Formula & Space group & Case & Method & Remark & Result \\
\hline
H$_2$O$_2$ + Si(OH)$_3$(SiH$_2$PH$_2$) → H$_2$O + Si(OH)$_3$(OSiH$_2$PH$_2$) (in water) & - & undissociated molecules at 1 mol/L in pure water, no explicit solvent & ωB97M-V/SMD//B3LYP-D4 & checked against only a few measurements & free energy of reaction ΔG$_r$ (T = 25 °C) -550.4 kJ/mol; electronic energy of reaction -567.1 kJ/mol \\
a-GaZnO (Ga:Zn = 5:1) & - & Zn atom (bonded to 4 O; 3.72 Å from the defect) at an O vacancy (charge 0; the missing O was bonded to 1 Ga and 2 Zn; nearest metals Ga at 1.5 Å, Zn at 1.6 Å, Zn at 2.5 Å, Ga at 3.2 Å and Ga at 3.5 Å) & r2SCAN & such values missed their lab check; a learned potential made the glass & ⁶⁷Zn quadrupolar coupling constant C_Q -20.2 MHz; EFG asymmetry parameter η 0.83 \\
reaction H2O* + O* → 2 OH* on Ru/Si-terminated CsCl-type RuSi(110) precovered with 14.4 Si per nm² & - & 0.97 nm² cell & optB88-vdW//rev-vdW-DF2 & the same calculation in rev-vdW-DF2 missed its lab check on clean surfaces' barriers; the surface itself rearranges & activation barrier with respect to the separately adsorbed reactants 0.36 eV \\
Au & Fm$\bar{3}$m, #225 & migration of the F interstitial & PBEsol on rescaled r2SCAN geometries & not checked against measurements & migration energy for three-dimensional diffusion excluding zero-point energy 0.39 eV; E$_m$ for 3D diffusion (incl. r2SCAN ZPE) 0.38 eV \\
gaseous Ga(CH3CH2O)(CH3)2 & - & - & ωB97X-D3(BJ) & - & magnitude of the dipole moment 1.61 D \\
pristine MgO(100) & - & ordered monolayer of the thiol C4H10S (R-SH → RS* + H*, R = butyl, H* on a surface anion), 4.55 molecules per nm², 2 per cell & optB88-vdW on rev-vdW-DF2 geometries & not checked against measurements; protons moved, so the layer isn't quite the equation's product & average reaction energy per adsorbate (uncoated surface and gas as reference, negative = favourable) -0.99 eV \\
amorphous In-Ga-Zn-O (In:Ga:Zn = 4:1:1) & - & O atom (neighbours In at 2.13 Å (which has 6 O), In at 2.14 Å (6 O), In at 2.21 Å (6 O)), defect-free, quenched sample 1, 1 eV broadening, energy scale calibrated to ZnO's measured peak & r2SCAN with half a core hole & not checked against measurements; a learned potential made the glass & O K-edge σ$_{abs}$ at peak 1 of 3 1.12 Mb; oxygen K-edge photoabsorption cross section at peak 2 of 3 0.99 Mb; absolute height of the 3rd of 3 oxygen K-edge absorption peaks 0.79 Mb \\
ordered Mg$_{0.75}$Cd$_{0.25}$Te & P$\bar{4}$3m, #215 & Co interstitial, an ordered alloy & r2SCAN+rVV10 & - & Co–Te nearest-neighbour bond length for charge +2 2.67 Å; Co–Te nearest-neighbour bond length for charge +1 2.70 Å; Co–Cd nearest-neighbour bond length for charge -1 2.59 Å \\
fluorinated rutile SnO$_2$(110) (9.3 F/nm²) & - & reaction Sn(TMEDA)* + 4 F* → Sn vacancy + SnF4(TMEDA)(g) (TMEDA = tetramethylethylenediamine) at a top Sn atom (originally bonded to 5 O and 1 F), 1.29 nm² cell & r2SCAN+rVV10 & not checked against measurements; a state may be metastable; its electronic state is in doubt; sensitive to the slab's thickness & energy required for desorption of the etch product 3.45 eV \\
a-InGaO (In:Ga = 1:2) & - & O atom (bonded to 2 In and 2 Ga; to 2 In and 1 Ga without the defect; 3.41 Å from the defect) at interstitial H (charge -1; as a hydroxyl; nearest metals In at 2.5 Å, In at 2.5 Å, In at 2.5 Å, Ga at 2.9 Å and Ga at 3.1 Å) & HSE06 on r2SCAN geometries & such values missed their lab check; a learned potential made the glass; metals trap two of the electrons, and in HSE06 such forms are almost never as stable as charge +1; includes a lasting rearrangement of the glass & ¹⁷O quadrupole coupling constant (C_Q) 1.78 MHz \\
amorphous InGaZnO4 with 6.9 OH per nm² & - & reaction O-H* + GaEt3 → O-GaEt2* + C2H6 (first ligand exchange), 1.16 nm² cell & r2SCAN+rVV10 & one patch of a glass that a learned potential made & ΔE$_{ZPE}$ for the forward barrier from the adsorbed state -0.11 eV; zero-point correction to E$_{TS}$ − E(separated reactants) -0.10 eV; ZPE correction to E$_{ads}$ (before reaction) 0.00 eV; ZPE correction to the reaction energy from separated reactants to separated products 0.03 eV \\
clean anatase TiO$_2$ (001) slab & - & etch step CH3F(g) → CH3 (on 1 O) + F (on 1 Ti), with the surface's Ti-O parted (CH3F breaking its C-F bond), 1.28 nm² cell & RPBE//r2SCAN+rVV10 & not checked against measurements; the surface is metastable, as it has a lower form & E$_{ads}$ of the reactant prior to reaction (more negative = stronger binding) -0.21 eV; energy of reaction, separated reactants to product -1.95 eV \\
Ni_W+V_Se defect complex in free-standing 2H-WSe$_2$ single layer & - & - & HSE06 & the spin is unsure; such sites, shapes and spins missed their lab check & net spin magnetic moment (q = -2) 2 μ_B \\
oxygen vacancy (V_O) close to the interface between amorphous HfO$_2$ and amorphous InGaZn$_4$O$_7$ & - & 5.4 Å into the amorphous HfO2 from interface 1, total charge +2, reaction: H in the O vacancy + H on a nearby anion → the vacancy + H2 & HISS + transition-state theory with a kT/h prefactor & one path at one site in one model; the vacancy has moved by the end; not checked against measurements & log10(k$_{rev}$/s⁻¹) with zero-point energy correction at 125 °C 8.5; log10(k$_{rev}$/s⁻¹) with zero-point energy correction at 400 °C 10.5 \\
oxygen interstitial near the heterointerface of an amorphous ZrO$_2$ film on amorphous Al$_2$O$_3$ & - & 5.1 Å into the amorphous Al2O3 from interface 2, bonded to 2 O at charge +2, bonded to 3 Al at charge -2 & HISS & one site in one model; the defect moves or rebonds away from this site; not converged with the cell's size; the same calculation in HSE06 missed its lab check & effective Hubbard correlation energy U of the defect at charge -1 -0.68 eV \\
Gd-substituted polar orthorhombic HfO$_2$ with Gd on 6.25% of cation sites and 1.56% of the O sites vacant to compensate it & - & clamped to the polar phase's (111) plane at +3% biaxial strain, in its own lowest orientation, one quasi-random Hf30Gd2O63 cell & r2SCAN+rVV10 & - & mean Bader charge on Gd atoms 2.21 e; mean Bader charge on Hf atoms 2.73 e; mean Bader charge on O atoms -1.37 e \\
Mg-doped tetragonal (P42/nmc) Hf$_{0.25}$Zr$_{0.75}$O$_2$ with Mg on 6.25% of cation sites and compensating vacancies on 3.12% of O sites & - & stress-free, one quasi-random Zr23Hf7Mg2O62 cell & HSE06 & not checked against measurements; the tetragonal cell is distorted, and is tetragonal only on average & minimum pseudocubic lattice parameter 5.083 Å; second-longest pseudocubic lattice parameter 5.085 Å; maximum pseudocubic lattice parameter 5.163 Å \\
diamond (C) & - & Be–Ge defect pair (Be$_{C}$–Ge$_{C}$), charge -1, spin 1/2, about C3v symmetry, nucleus: Ge with 3 C at 1.80 Å and 1 Be at 1.88 Å, part of the defect and with the most spin & PBEsol on HSE06 geometries & the isotropic part lacks core polarization & isotropic ⁷³Ge hyperfine constant -250 MHz; anisotropic ⁷³Ge hyperfine coupling constant b (A∥ = a + 2b) -23.6 MHz \\
monoclinic ZrO$_2$ & - & substitutional Tc impurity at the Zr site, net spin 2 μB at charge -1 and 1 μB at charge -2 & HSE06 & the spin is unsure & mass-weighted structural difference ΔQ = (Σ m$_i$ ΔR_i²)^½ between charge states -1 and -2 1.55 amu^½ Å; max. atomic displacement, -1/-2 0.12 Å \\
wurtzite AlN & P63mc & Zr on Al's site next to a vacancy of Al, charge 0, spin 1, about Cs symmetry, nucleus: N with 4 Al at 1.88 to 1.90 Å, 2.91 Å from the atom with the most spin, mean of 2 alike & r2SCAN on HSE06 geometries & - & ¹⁴N nuclear quadrupole coupling constant -0.07 MHz; spin density integrated over the atom's Voronoi cell 0.036 electrons \\
zinc-blende InP & - & H interstitial, charge 0, spin 1/2, about C3v symmetry, nucleus: P with 1 H at 1.46 Å and 3 In at 2.57 Å, 3.02 Å from the atom with the most spin & r2SCAN on HSE06 geometries & this charge is never the stable one & spin density integrated over the atom's Voronoi cell 0.081 electrons \\
ScAl & Pm$\bar{3}$m, #221 & migration of the Ar interstitial, at the highest saddle for diffusion in three dimensions, Ar next to 4 Sc and 3 Al, host Sc/Al displaced off the lattice sites & r2SCAN & - & vibrational quantum of Ar for the lower of two modes orthogonal to the reaction coordinate (rigid host) 26 meV; vibrational quantum of Ar for the higher of two modes orthogonal to the reaction coordinate (rigid host) 44 meV \\
WSi$_2$ & I4/mmm, #139 & migration of the vanadium interstitial & r2SCAN & not checked against measurements & activation energy for migration within the (001) plane 1.02 eV; activation energy for migration in three dimensions 2.34 eV \\
hydroxylated β-Ga$_2$O$_3$(010) at a terminal OH coverage of 5.8 nm⁻² and a bridging OH coverage of 5.8 nm⁻² & - & Ti atom (in Cl3Ti; bonded to 3 Cl, and to 3 O of the surface) of the adsorbed product of the step O-H* + TiCl4 → O-TiCl3* + HCl, coverage 0.73 per nm² & r2SCAN on r2SCAN+rVV10 geometries & the product may have lower forms & net Bader charge of the titanium atom in the ground state 2.20 e \\
otherwise unpassivated GaN(10$\bar{1}$0) surface & - & reaction SiH4(g) + NH2* → NH(SiH3)* + H2(g) (exchange with a surface group; the molecule's Si atom gives one of its own H atoms to the leaving group, and takes the surface's) at a surface Ga atom, a neighbouring N bears H, 1.32 nm² cell & r2SCAN+rVV10 & the reference surface relaxed to a lower form; the surface rearranged as it relaxed & ΔZPE_ads before reaction 0.09 eV \\
amorphous In-Ga-Zn-O (In:Ga:Zn = 2:1:1) & - & O atom (bonded to 2 In and 1 Ga; 3.04 Å from the defect) at an O vacancy holding one H (charge -1; as H on metal; the missing O was bonded to 1 In, 2 Ga and 1 Zn; nearest metals Ga at 1.6 Å, Ga at 1.6 Å, Zn at 2.1 Å, In at 2.1 Å and In at 3.7 Å) & LAK on r2SCAN geometries & such values missed their lab check; a learned potential made the glass; it may ionize in a larger cell; metals trap two of the electrons, and in HSE06 such forms are almost never as stable as charge +1 & ¹⁷O quadrupole coupling constant (C_Q) 3.78 MHz \\
Si2ON2 & Cmc21 & Li on Si's site & DD-RSH-CAM & the host's gap may be too wide & (3+/+) thermodynamic transition level above the valence band edge 1.65 eV; (3+/+) thermodynamic transition level below the conduction band edge 6.48 eV; (+/0) thermodynamic transition level above the valence band edge 2.10 eV; (+/0) thermodynamic transition level below the conduction band edge 6.03 eV \\
dissociation of adsorbed CH$_3$N(CH)CH$_2$ into adsorbed CH$_3$NCH$_2$ and CH on the Al-terminated Ni$_2$Al$_3$(10$\bar{1}$1) surface & - & - & RPBE//rev-vdW-DF2 & - & E$_{TS}$ − E$_{IS}$, with the adsorbed reactant as initial state 0.93 eV \\
the reaction Mo(N(CH3)2)4(NH3)* → Mo(N(CH3)2)3(NH3)* + N(CH3)2* on Mo/N-terminated β-Mo2N(001) & - & - & r2SCAN+rVV10//rev-vdW-DF2 & the same calculation in rev-vdW-DF2 missed its lab check; may include the slab's own magnetism; only an estimate, as no saddle converged & E$_{TS}$ − E$_{IS}$, with the adsorbed reactant as initial state 0.45 eV \\
IrAl & Pm$\bar{3}$m, #221 & Pt diffusion via vacancies, on Ir's site, paired with a vacancy of Ir & r2SCAN & - & QTAIM (Bader) net atomic charge of Pt at the saddle point -2.41 e; local magnetic moment on Pt in the transition state 0 μ_B; V$_{rel}$ (saddle point) 4.2 Å3; minimum Pt-Al distance at the transition state 2.54 Å; minimum Pt-Ir distance at the transition state 2.94 Å \\
a-GaZnO (Ga:Zn = 2:1) & - & Zn atom (bonded to 4 O; 3.82 Å from the defect) at interstitial H (charge -1; as H on metal; nearest metals Ga at 1.5 Å, Ga at 3.3 Å, Zn at 3.3 Å, Ga at 3.3 Å and Ga at 3.4 Å) & r2SCAN & not checked against measurements; a learned potential made the glass; usually not the lowest form at this charge; includes a lasting rearrangement of the glass; without the cell's charged background, about 0.2 eV higher per unit of positive charge; with the core hole its sign may differ & initial-state chemical shift of the Zn 1s binding energy from its mean in the defect-free film -0.25 eV; initial-state chemical shift of the Zn 1s XPS binding energy from the same atom's defect-free value -0.16 eV \\
the reaction Ni(iPr-dad)2(g) + Al(C2H5)3(g) → NiAl(s) + 2 iPr-dad(g) + 3/2 C2H4(g) + 3/2 C2H6(g) & - & iPr-dad: 1,4-diisopropyl-1,4-diazabutadiene & ωB97M(2) with measured sublimation enthalpies and rev-vdW-DF2's formation energy of the solid & the same calculation in ωB97M-V missed its lab check & ΔH$_r$ at 298 K -0.51 eV \\